First-principles data

r2SCAN meta-GGA gives interstitial Li in GaAl3P4 in P-43m (an ordered alloy) a Bader charge on Li for defect charge state q = +1 of 0.86 e.
r2SCAN meta-GGA gives Li at the Al position in YAl$_{3}$N$_{4}$ in #8 (an ordered alloy, on the 2a site with 4 N neighbours at a mean 1.95 Å) (remark: this charge state isn't settled) a Bader charge on Li for defect charge state q = +2 of 0.87 e and a Bader charge on Li for defect charge state q = +1 of 0.87 e.
r2SCAN meta-GGA gives Li at the Ti position in cubic SrTiO$_{3}$ (remark: this charge state isn't settled) a Bader charge on Li for defect charge state q = +1 of 0.89 e, a Bader charge on Li for defect charge state q = 0 of 0.89 e and a Bader charge on Li for defect charge state q = -3 of 0.90 e.